DFT results

HfVN2 in P-6m2 by PET-OMAD-S (machine-learned potential) => G_VRH 141.8 GPa, Hill-averaged Young's modulus 363.0 GPa, elastic stiffness constant C11 488.5 GPa, elastic stiffness constant C12 171.2 GPa, elastic stiffness constant C13 157.8 GPa, elastic stiffness constant C33 524.4 GPa
BaSrZr2O6 in Amm2 by GGA-PBEsol => largest Sr–ligand distance in the first coordination shell 3.205 Å